Calculated properties

Calculations on the (100) surface of HoCu4Cd (space group F-43m) (ending in half a plane of Cu over Cd and, on the other side, ending in half a plane of Cu over Ho) with r2SCAN meta-GGA yield an average surface formation energy of 1.59 J m⁻² and a half the trace of the mean surface stress tensor (tensile positive) of 1.3 N/m. Calculations on the (100) surface of CuGeSiP3 (space group Cm) (ending in CuP over SiP and, on the other side, ending in GeP over SiP) with r2SCAN meta-GGA yield an average surface formation energy of 0.99 J m⁻² and a half the trace of the mean surface stress tensor (tensile positive) of 2.0 N/m. Calculations on LaNi4Si(110) (space group Cmmm) (terminated by Ni over NiSi and, on the other side, terminated by LaNi over Ni) with r2SCAN meta-GGA yield an average surface formation energy of 1.65 J m⁻² and a half the trace of the mean surface stress tensor (tensile positive) of 2.2 N/m. Calculations on Ho2Al(100) (space group Pnma) (terminated by a half layer of Ho over Ho and, on the other side, terminated by a half layer of Ho over Ho and Al) with r2SCAN meta-GGA yield an average surface formation energy of 1.30 J m⁻² and a half the trace of the mean surface stress tensor (tensile positive) of 1.0 N/m. With r2SCAN meta-GGA, we obtain for ScHf2NiIr2Al3(010) (space group Amm2) (terminated by Al over Ir and, on the other side, terminated by ScNiAl over Al) an average surface formation energy of 2.07 J m⁻² and a half the trace of the mean surface stress tensor (tensile positive) of 1.2 N/m. With r2SCAN meta-GGA, we obtain for the (100) surface of Ti3Ni4P4 (space group Pm) (ending in half a plane of Ti over Ni and 2 P and, on the other side, ending in half a plane of Ti over Ni) an average surface formation energy of 1.71 J m⁻² and a half the trace of the mean surface stress tensor (tensile positive) of -0.5 N/m. Calculations on ordered SiTe0.5Se1.5(40-1) (space group Cm) (terminated by Se over Se and, on the other side, terminated by Se over Te) with r2SCAN+rVV10 yield an average surface formation energy of 0.13 J m⁻² and a half the trace of the mean surface stress tensor (tensile positive) of 0.0 N/m. Calculations on As5Te7I(20-1) (space group Cm) (terminated by Te over Te and As) with r2SCAN+rVV10 yield an average surface formation energy of 0.20 J m⁻² and a half the trace of the mean surface stress tensor (tensile positive) of 0.1 N/m. Calculations on Fe2MnGa(101) (space group I4/mmm) (terminated by Mn over Fe and, on the other side, terminated by Fe over Ga) with r2SCAN meta-GGA yield an average surface formation energy of 2.01 J m⁻² and a half the trace of the mean surface stress tensor (tensile positive) of 1.9 N/m. Calculations on CaLaTi2O6(100) (space group Pmn2_1) (terminated by CaLaO2 over 2 O and, on the other side, terminated by 2 O over 2 Ti) with r2SCAN meta-GGA yield an average surface formation energy of 1.38 J m⁻² and a half the trace of the mean surface stress tensor (tensile positive) of 1.2 N/m. With r2SCAN meta-GGA, we obtain for LaFeGe3(101) (space group I4mm) (terminated by La over Ge and, on the other side, terminated by Ge over Ge and Fe) an average surface formation energy of 1.17 J m⁻² and a half the trace of the mean surface stress tensor (tensile positive) of 1.0 N/m. With r2SCAN meta-GGA, we obtain for La3Mg2Au3Sn(001) (space group Amm2) (terminated by Sn over 2 La and, on the other side, terminated by 2 Mg over Au) an average surface formation energy of 0.87 J m⁻² and a half the trace of the mean surface stress tensor (tensile positive) of 0.9 N/m. Calculations on Ba2SnTe5(010) (space group Pnma) (terminated by Ba over Te and, on the other side, terminated by Te over Te) with r2SCAN+rVV10 yield an average surface formation energy of 0.73 J m⁻² and a half the trace of the mean surface stress tensor (tensile positive) of 1.1 N/m. Calculations on Heusler Fe2TiAl(100) (terminated by 2 Fe over TiAl and, on the other side, terminated by TiAl over 2 Fe) with r2SCAN meta-GGA yield an average surface formation energy of 2.10 J m⁻² and a half the trace of the mean surface stress tensor (tensile positive) of 2.8 N/m. With r2SCAN meta-GGA, we obtain for the (101) surface of Ca4YS5 (space group I4/mmm) (ending in S over Ca, S, Ca, S and Y and, on the other side, ending in Ca over S, Ca, S and Y) an average surface formation energy of 1.10 J m⁻² and a half the trace of the mean surface stress tensor (tensile positive) of 0.5 N/m. With r2SCAN meta-GGA, we obtain for La12YSn3(100) (space group P4/mmm) (terminated by La4YSn3 over 8 La and, on the other side, terminated by 8 La over La4YSn3) an average surface formation energy of 0.76 J m⁻² and a half the trace of the mean surface stress tensor (tensile positive) of 1.1 N/m. With r2SCAN meta-GGA, we obtain for the (101) surface of Fe3Co (space group I4/mmm) (ending in half a plane of Fe over Fe, Fe, Fe and Co and, on the other side, ending in half a plane of Fe over Fe and Co) an average surface formation energy of 2.83 J m⁻² and a half the trace of the mean surface stress tensor (tensile positive) of 1.7 N/m. With r2SCAN meta-GGA, we obtain for the (10-11) surface of Ba3Y2WO9 (space group P-3m1) (ending in BaO over Y and, on the other side, ending in Y over 2 O) an average surface formation energy of 1.14 J m⁻², an empty surface state depth below E_C of 0.42 eV and a half the trace of the mean surface stress tensor (tensile positive) of 0.7 N/m. Calculations on Sc8CN3(01-12) (space group R-3m) (terminated by Sc4N2 over Sc4CN and, on the other side, terminated by Sc4CN over Sc4N2) with r2SCAN meta-GGA yield an average surface formation energy of 1.30 J m⁻² and a half the trace of the mean surface stress tensor (tensile positive) of 1.7 N/m. Calculations on L21 Ru2CrSn(111) (terminated by a half layer of Ru over Cr and, on the other side, terminated by a half layer of Ru over Sn) with r2SCAN meta-GGA yield an average surface formation energy of 2.57 J m⁻² and a half the trace of the mean surface stress tensor (tensile positive) of 1.2 N/m. Calculations on the (11-20) surface of Hf6FeGa2 (space group P-62m) (ending in 2 Hf over FeGa2 and, on the other side, ending in Hf over 2 Hf) with r2SCAN meta-GGA yield an average surface formation energy of 1.85 J m⁻² and a half the trace of the mean surface stress tensor (tensile positive) of 1.3 N/m. With r2SCAN+rVV10, we obtain for the (10-11) surface of HgInAsSe (space group R3m) (ending in half a plane of Se over In and, on the other side, ending in half a plane of Se over Hg) an average surface formation energy of 0.70 J m⁻² and a half the trace of the mean surface stress tensor (tensile positive) of 0.8 N/m. With r2SCAN meta-GGA, we obtain for CuSi2P3(110) (space group Cc) (terminated by P over Si and P and, on the other side, terminated by Cu over P and Cu) an average surface formation energy of 1.12 J m⁻² and a half the trace of the mean surface stress tensor (tensile positive) of 1.4 N/m. With r2SCAN meta-GGA, we obtain for SrYPd4In2(10-11) (space group P-6m2) (terminated by Sr over Pd and, on the other side, terminated by In over Y) an average surface formation energy of 1.14 J m⁻² and a half the trace of the mean surface stress tensor (tensile positive) of 0.9 N/m. Calculations on BeSnSb2(001) (space group I-42d) (terminated by a half layer of Sb over BeSn) with r2SCAN+rVV10 yield an average surface formation energy of 0.85 J m⁻² and a half the trace of the mean surface stress tensor (tensile positive) of 0.7 N/m. Calculations on the (010) surface of Y3Ga5 (space group Pnma) (ending in YGa3 over Ga and, on the other side, ending in Ga over Y) with r2SCAN meta-GGA yield an average surface formation energy of 1.29 J m⁻² and a half the trace of the mean surface stress tensor (tensile positive) of 1.9 N/m. With r2SCAN meta-GGA, we obtain for the (0001) surface of Sc6FeGa2 (space group P-62m) (ending in Sc3Ga2 over Sc3Fe and, on the other side, ending in Sc3Fe over Sc3Ga2) an average surface formation energy of 1.30 J m⁻² and a half the trace of the mean surface stress tensor (tensile positive) of 1.0 N/m. With r2SCAN meta-GGA, we obtain for CaCuAuSi2(101) (space group I-4m2) (terminated by Cu over Si and, on the other side, terminated by Ca over Au) an average surface formation energy of 1.17 J m⁻² and a half the trace of the mean surface stress tensor (tensile positive) of 0.4 N/m. With r2SCAN meta-GGA, we obtain for TmNi2Al3(10-10) (space group P6/mmm) (terminated by 2 Al over Ni and, on the other side, terminated by Ni over Tm) an average surface formation energy of 1.80 J m⁻² and a half the trace of the mean surface stress tensor (tensile positive) of 1.2 N/m. Calculations on gamma-titanium aluminide(001) (terminated by Ti over Al and, on the other side, terminated by Al over Ti) with r2SCAN meta-GGA yield an average surface formation energy of 2.31 J m⁻² and a half the trace of the mean surface stress tensor (tensile positive) of 0.7 N/m. Calculations on Er5Mg24(100) (space group I-43m) (terminated by 2 Mg over Er and, on the other side, terminated by 4 Mg over 4 Mg and 2 Er) with r2SCAN meta-GGA yield an average surface formation energy of 0.94 J m⁻² and a half the trace of the mean surface stress tensor (tensile positive) of 0.5 N/m. With r2SCAN meta-GGA, we obtain for antiperovskite Ni3CdN(110) (terminated by 2 Ni over NiCdN and, on the other side, terminated by NiCdN over 2 Ni) an average surface formation energy of 1.95 J m⁻² and a half the trace of the mean surface stress tensor (tensile positive) of 2.1 N/m.